Calculated properties

HSE06@PBE run on cubic gallium phosphide, +4.5% [110]/[001] shear strain finished: calculated energy gap = 1.93 eV; vs expt.: unstrained GaP (zinc blende, F-43m): band gap = 2.26 eV (indirect)
r2SCAN run on orthorhombic HfTiTa₂O₈ [C222, #21] finished: calculated energy gap = 0.00 eV
HSE06 run on ZnPb2O3, sheet finished: calculated energy gap = 3.25 eV
HSE06 run on fluorite cadmium fluoride, in the CaF₂ lattice finished: calculated energy gap = 5.09 eV; vs expt.: unstrained CdF2 (cubic fluorite, Fm-3m): band gap = 8.0 eV